Q: What does RPBE ΔSCF on r²SCAN+rVV10 geometries give for a surface Mo atom (bonded to 10 Mo, and to O of the adsorbate; level with the adsorbate-free surface's top heavy atom; one of 3 alike) beside intact adsorbed tBuCOOH on pristine Mo(110) (adsorption density 0.89 nm⁻²) (remark: its lab check passed, but had no case like this)?
A: The Mo 3d5/2 XPS peak position on a Fermi-referenced binding-energy scale calibrated with one measured line is 227.83 eV and the Mo 3d5/2 binding energy shift relative to the substrate peak is -0.07 eV.